We ran r²SCAN on Sn on Zn's site in ZnTe in F-43m (neutral, Sn relaxed off the site, like an interstitial beside a vacancy) and found that its Sn–Te distance for the 3 nearest Te atoms among the neighbors of Sn and of its initial site is 2.91 angstrom, its Sn–Te stretching force constant for the 3 nearest Te atoms among the neighbors of Sn and of its initial site is 4.2 eV/Å², its Sn–Zn distance for the 3 nearest Zn atoms among the neighbors of Sn and of its initial site is 3.21 angstrom, its Sn–Zn stretching force constant for the 3 nearest Zn atoms among the neighbors of Sn and of its initial site is 1.0 eV/Å², its Sn–Te distance (4th nearest Te among the neighbors of Sn and of its original site) is 4.16 angstrom and its stretching constant k(Sn–Te) for the 4th nearest Te among atoms neighboring Sn or its starting site is -0.1 eV/Å².